Simulation summary

Calculations on KAgAlF5 (space group Pmmm) with r2SCANh yield a calculated band gap of 4.79 eV. Calculations on B3 aluminum monophosphide ((111) in-plane biaxial strain of +2%) with DFT (PBEsol) yield a static permittivity of 10.8. When unstrained AlP (cubic, F-43m) is measured, the static permittivity is 9.6. With r2SCAN+D3(BJ), we obtain for ZrSnSe4 (space group C2/m) (+2% uniaxial strain along [001], other dimensions held) a calculated band gap of 0.00 eV. Calculations on NbWO5 (space group I4mm) with DFT (PBEsol) yield a density of states within about 0.2 eV of the Fermi level of 0.267 states/eV per atom. Calculations on KNa7B4O10 (space group P1) with MACE-MPA-0 (machine-learned potential) yield a shear modulus (Hill average) of 21.28 GPa, a Young's modulus (Hill average) of 55.29 GPa, a Poisson's ratio (Hill average) of 0.299, a longitudinal speed of sound in a polycrystal of 5.503 km/s, a transverse speed of sound in a polycrystal of 2.946 km/s and an elastic Debye temperature of 423.1 K. With r2SCAN meta-GGA, we obtain for an atomically thin sheet of InS (indium(II) sulfide) (+1.2% uniaxial strain along the shortest lattice vector) (remark: doubtful) a hole mass (harmonic mean over directions) of 3.772 m_e. Calculations on wurtzite SiGe (space group P63mc) (-0.75% uniaxial strain along [1-100]) with PW91 yield an energy relative to the unstrained cell of 0.597 meV/atom and a uniaxial stress, positive in tension of -1.098 GPa. With GFN1-xTB (tight binding), we obtain for zinc-blende Sn0.5Ge0.5 (strained +0.75% in shear between [110] and [001]) an energy relative to the unstrained cell of 0.112 meV/atom and a shear stress of 0.184 GPa. Calculations on Sr3FeMoO7 (space group I4mm) with DFT (PBE) (remark: doubtful) yield a calculated band gap of 0.00 eV. With MACE-MPA-0 (machine-learned potential), we obtain for Ru2PtNiGe4 (space group Pm) (uniaxial strain ε = +1% along [100]) a volume of 15.3 Å³/atom. Calculations on karrooite (magnesium dititanate) ((001) in-plane biaxial strain of +1%) with DFT (PBE) yield a longest distance from Ti to its first shell of neighbours of 2.218 Å and a strain normal to the (001) plane of -0.748 %. With DFT (PBEsol), we obtain for Pt3N (space group P6322) an energy of formation of 0.65 eV/atom. Calculations on YAlTaNbO8 (space group P2) (uniaxial strain ε = -1% along [010]) with DFT (PBEsol) yield a volume of 11.3 Å³/atom. With r2SCAN meta-GGA, we obtain for ordered W0.5Mo0.5Se2 (space group P-6m2) a hole mass (harmonic mean over directions) of 0.829 m_e. Calculations on Ag3CuNi2Sn2 (space group Pm) (uniaxial strain ε = +1% along [001]) with r2SCAN meta-GGA yield a calculated band gap of 0.00 eV. Calculations on ilmenite-type ZnSnO3 (space group R-3) (+1% biaxial strain in the (0001) plane) with PET-OMat-S (machine-learned potential) (remark: without LO-TO splitting) yield a top optical phonon of 573 cm-1. Calculations on W3MoS2Se6 (space group Pm) (uniaxial strain ε = -1.5% along [010]) with PET-MAD-S 1.6+D3(BJ) (machine-learned potential) yield an energy relative to the unstrained cell of 2.591 meV/atom and a uniaxial stress, positive in tension of -2.858 GPa. Calculations on Zr5Te2Se2 (space group C2/m) ((100) in-plane biaxial strain of +1%) with DFT-LDA yield a volume of 22.5 Å³/atom. With DFT (PBEsol), we obtain for CdMnTe2 (space group Cm) a shortest distance from Mn to its first shell of neighbours of 2.673 Å and a longest distance from Mn to its first shell of neighbours of 2.706 Å. Calculations on W2MoN3 (space group P-6m2) (-3% uniaxial strain along [1-100]) with DFT (PBEsol) yield a lattice constant a of 2.788 Å, a lattice constant c of 8.676 Å, a density of 14.12 g/cm³, a mean distance to the nearest neighbour of 2.141 Å, a shortest distance from Mo to its first shell of neighbours of 2.196 Å and a longest distance from Mo to its first shell of neighbours of 2.221 Å. Calculations on tetragonal strontium tungsten oxide (at a pressure of 8 GPa) with r2SCAN meta-GGA yield a volume of 13.4 Å³/atom. With DFT-LDA, we obtain for MnCo (space group Pm-3m) ((111) in-plane biaxial strain of +1.5%) a density of states within about 0.2 eV of the Fermi level of 1.032 states/eV per atom, a mean Fermi velocity of 2.687 10⁵ m/s, a spin polarisation near the Fermi level of 79.23 %, a largest spin moment on one atom of 2.560 μB, an energy relative to the unstrained cell of 7.186 meV/atom and a mean in-plane stress, positive in tension of 7.142 GPa. With DFT-LDA, we obtain for MgCdHg3S5 (space group Imm2) an energy of formation of -0.66 eV/atom. With DFT (PBEsol), we obtain for IrPd3 (space group P-6m2) (on the lattice of IrRh3) a density of states at the Fermi level of 1.625 states/eV per atom. Calculations on Y2ScInN4 (space group R3m) with DFT (PBEsol) (remark: without LO-TO splitting) yield a top optical phonon of 586 cm-1. With DFT (PBE), we obtain for MgZn2O3 (space group Cm) (uniaxial strain ε = +0.8% along [100]) a lattice constant a of 12.03 Å, a lattice constant b of 3.292 Å, a lattice constant c of 7.733 Å, a density of 4.550 g/cm³, a mean distance to the nearest neighbour of 1.993 Å and a shortest distance from Mg to its first shell of neighbours of 1.979 Å. With DFT-LDA, we obtain for an atomically thin sheet of Hf2PtSnS8 a calculated smallest direct gap of 1.278 eV. With DFT (PBEsol), we obtain for spinel CuGa2O4 (space group Fd-3m) a volume of 10.3 Å³/atom. With DFT-LDA, we obtain for Cu4Zn4AsP3 (space group P-43m) a density of states within about 0.4 eV of the Fermi level of 0.087 states/eV per atom. With SevenNet-l3i5 (machine-learned potential), we obtain for SnGeTiSiO8 (space group Imm2) an energy of formation of -2.15 eV/atom. Calculations on NiCu (space group Cmmm) with DFT (PBEsol) (remark: doubtful) yield a density of states within about 0.2 eV of the Fermi level of 0.874 states/eV per atom. With r2SCAN meta-GGA, we obtain for ScTlS2 (space group P63/mmc) (+1.8% shear strain between [0001] and [1-100]) a mean distance to the nearest neighbour of 2.737 Å, a shortest distance from S to its first shell of neighbours of 2.597 Å and a longest distance from S to its first shell of neighbours of 2.609 Å.